{"formula": "Ni5CuIn9", "sg": "P31m", "xc": "PBEsol", "bulk modulus [GPa]": 107}
{"formula": "ZrSnS2Se2", "sg": "No. 156", "case": "under biaxial strain of +1.2% in the (0001) plane", "xc": "LDA", "hole mass (harmonic mean over directions) [m_e]": 0.617}
{"formula": "GeF4 (germanium tetrafluoride)", "sg": "No. 217", "case": "at p = 1 GPa", "xc": "rev-vdW-DF2", "theoretical band gap [eV]": 5.0}
{"formula": "hcp argon", "xc": "r2SCAN+D3(BJ)", "electron effective mass [electron masses]": 0.57, "observed": "Ar (solid, Fm-3m): electron mass 0.45 m_e (from Wannier series of methyl iodide impurity, impurity absorption spectra)"}
{"formula": "Y3Ag4Al2 intermetallic", "sg": "No. 12", "xc": "PET-OMat-S (machine-learned potential)", "shear modulus (Hill average) [GPa]": 26.33, "Young's modulus (Hill average) [GPa]": 69.80, "Poisson's ratio (Hill average)": 0.326, "longitudinal speed of sound in a polycrystal [km/s]": 4.015, "transverse speed of sound in a polycrystal [km/s]": 2.042, "elastic Debye temperature [K]": 243.2}
{"formula": "Ag3PS4 (silver thiophosphate)", "sg": "No. 31", "case": "-3.6% uniaxial deformation along [010], cell otherwise fixed", "xc": "PBEsol", "remark": "doubtful", "hole mass (harmonic mean over directions) [m_e]": 0.793}
{"formula": "calcium magnesium selenide (Ca4MgSe5)", "sg": "No. 166", "xc": "PBEsol", "volume [Å³ per atom]": 24}
{"formula": "cesium molybdenum sulfide (Cs4MoS4)", "sg": "No. 215", "xc": "HSEsol", "largest spin moment on one atom [μB]": 1.518}
{"formula": "MgZnGeSiAs4", "sg": "No. 82", "case": "[110] axis strained uniaxially by -1.2%", "xc": "r²SCAN", "volume [Å³ per atom]": 23}
{"formula": "magnesium yttrium copper silicide (Mg3Y3CuSi2)", "sg": "No. 189", "xc": "r²SCAN", "lowest optical phonon at the zone centre (negative if imaginary) [cm⁻¹]": 116.5}
{"formula": "ZnBi2 intermetallic", "sg": "No. 164", "case": "shear strain of +5.4% between the [1-100] and [0001] directions", "xc": "OFR2", "remark": "doubtful: the cells may differ in a second way, such as a distortion that only some of them made, so their differences needn't come from the stated change", "density of states within about 0.2 eV of the Fermi level [states/eV per atom]": 0.388}
{"formula": "β-GaS", "sg": "P63/mmc", "case": "+2.25% shear strain between [11-20] and [1-100]", "xc": "HSE06+D3", "theoretical band gap [eV]": 2.4, "observed": "unstrained GaS (P63/mmc): band gap 2.5 eV"}
{"formula": "Ba2CuO2ClBr", "sg": "No. 107", "case": "using the Sr2CuO2ClBr cell parameters", "xc": "PBEsol+DMFT", "largest lasting moment of a d shell in the paramagnet [μB]": 0.789, "largest instantaneous moment of a d shell [μB]": 0.914}
{"formula": "N (nitrogen)", "sg": "No. 15", "case": "at p = 4 GPa", "xc": "r2SCAN+D3(BJ)", "hole mass (harmonic mean over directions) [m_e]": 3.198}
{"formula": "bismuth nickel gallium oxide (BiNi2GaO6)", "sg": "No. 146", "xc": "HSEsol", "magnetic moment [μB per atom]": 0.2}
{"formula": "Ir7Ni2 intermetallic", "sg": "No. 162", "xc": "r2SCAN-L", "theoretical band gap [eV]": 0.0}